Calculations on the (10-11) Ga2Fe3 surface [R-3m] (13.5 Å thin film) with PET-OMat-S (machine-learned potential) yield a surface formation energy of 1.54 J/m2.
With SevenNet-l3i5 (machine-learned potential), we obtain for the (010) brookite titanium dioxide surface (9.2 Å thin film) a surface formation energy of 0.78 J/m2. In experiments on TiO2 (brookite, Pbca), the mean surface energy is 1 J/m² (calorimetry).
With r2SCAN, we obtain for the (10-10) InNi3Mg2 surface [P6_3/mmc] (8.8 Å thin film) a surface formation energy of 1.52 J/m2.
With r2SCAN, we obtain for the (101) Au4VSc surface [P4/mmm] (12.8 Å thin film) a surface formation energy of 1.64 J/m2.
With HSE06, we obtain for the (110) Ni5Pt2Mn3 surface [Pmmm] (4.2 Å thin film) (remark: doubtful: it includes the strain energy of another functional's geometry) a surface formation energy of 1.57 J/m2.
Calculations on the (110) Ag3Pt2 surface [P4_2/m] (8.9 Å thin film) with EAM (force field) yield a surface formation energy of 2.03 J/m2.
With PET-OMat-S (machine-learned potential), we obtain for the (101) Al5Ir4Ta surface [P4/mmm] (8.7 Å thin film) a surface formation energy of 2.37 J/m2.
With r2SCAN, we obtain for the (010) Ag5Au7 surface [C2/m] (4.3 Å thin film) a surface formation energy of 1.12 J/m2.
Calculations on the (110) NiPt5Co4 surface [P4/mmm] (3.8 Å thin film) with MACE-MPA-0 (machine-learned potential) yield a surface formation energy of 2.03 J/m2.
With r2SCAN+rVV10, we obtain for the (001) NiY6Br10 surface [P-1] (8.3 Å thin film) a surface formation energy of 0.20 J/m2.
Calculations on the (100) BiCaLi surface [Pnma] (11.5 Å thin film) with PET-OMAD-S (machine-learned potential) (remark: doubtful: the cell isn't fully relaxed) yield a surface formation energy of 0.86 J/m2.
Calculations on the (10-10) In3Ti2Hf3 surface [P6_3/mcm] (14.2 Å thin film) with PBEsol yield a surface formation energy of 1.75 J/m2.
Calculations on the (010) surface of Bi3TeSe3 [P21/m] (6.1 Å film) with HSE06 (remark: doubtful: it includes the strain energy of another functional's geometry) yield a surface formation energy of 0.27 J/m2.
With HSE06, we obtain for the (100) AlSiP3 surface [Pnma] (8.8 Å thin film) (remark: doubtful: the cells may differ in a second way, such as a distortion that only some of them made, so their differences needn't come from the stated change) a surface formation energy of 0.79 J/m2.
With r2SCAN+SOC, we obtain for the (010) ZnTlLiSe2 surface [C2/m] (4.1 Å thin film) (remark: doubtful: it includes the strain energy of another functional's geometry) a surface formation energy of 0.31 J/m2.
With vdW-DF-C09, we obtain for a (001)-oriented surface of ruthenium(IV) oxide (RuO2) [C2/m] (10.8 Å thin film) a surface formation energy of 1.38 J/m2.
Calculations on the (11-20) Zn3S2Te surface [P3m1] (5.9 Å thin film) with PET-OMAD-S+D3(BJ) (machine-learned potential) yield a surface formation energy of 0.62 J/m2.
Calculations on the (110) AuGeP2 surface [I-42d] (3.9 Å thin film) with r2SCAN yield a surface formation energy of 0.64 J/m2.
Calculations on the (100) Sn5AuSb4 surface [I4/mmm] (4.2 Å thin film) with HSE06 (remark: doubtful: it includes the strain energy of another functional's geometry) yield a surface formation energy of 0.28 J/m2.
Calculations on the (010) surface of Ag4Al3 [Cm] (7.4 Å film) with r2SCAN yield a surface formation energy of 0.99 J/m2.
With LDA, we obtain for the (10-10) surface of Ti2InN [P63/mmc] (5.3 Å film) (remark: doubtful: it includes the strain energy of another functional's geometry) a surface formation energy of 2.47 J/m2.
With HSE06, we obtain for the (10-10) Mn6Ge2P surface [P-62m] (21.9 Å thin film) (remark: doubtful: it includes the strain energy of another functional's geometry) a surface formation energy of 1.22 J/m2.
With PBEsol, we obtain for the (10-10) SnSc2N surface [P6_3/mmc] (14.1 Å thin film) (remark: doubtful: the cell's symmetry or starting geometry may have kept it from a lower structure) a surface formation energy of 1.94 J/m2.
Calculations on the (110) TiZr2Mg2 surface [I4/mmm] (4.3 Å thin film) with LDA (remark: doubtful: it includes the strain energy of another functional's geometry) yield a surface formation energy of 1.43 J/m2.